Simulation summary

formula  space group  functional  remark  result  measured
Sr2ZnAsN  P21/m  r²SCAN  -  volume 22.6 Å³ per atom  -
Ba11Fe6O8(AsO3)2(AsO4)6  C2  r²SCAN  -  largest atomic moment 3.47 μB; magnetisation 0.00 T; lead of parallel spins over the best other order -378 meV per magnetic atom  -
CrMnFeC  Pna21  r²SCAN  -  density 7.29 g/cm³; energy above competing phases 117 meV/atom; cohesive energy 4.66 eV/atom; states at Fermi level 0.45 per eV per atom  -
Ti3Nb2Sb  P-1  r²SCAN  the magnetic order is undecided  net magnetic moment 0.14 μB per atom  -
Be6SiC4  P-4m2  HSE  -  theoretical least direct gap 1.59 eV  -
Th2AsON(11-20) surface  P3m1  r²SCAN+rVV10  -  surface energy 1.44 J/m²  -
Mg3As2  Ia-3  r²SCANh  -  theoretical least direct gap 2.28 eV; theoretical band gap with spin-orbit coupling 2.19 eV; density 3.14 g/cm³; energy above competing phases -243 meV/atom  band gap = 2.6 eV (cubic), density = 3.148 g/cm³ (Mn2O3 type)
CuAuCrO5  C2/m  r²SCAN+U  -  formation energy -0.94 eV per atom  -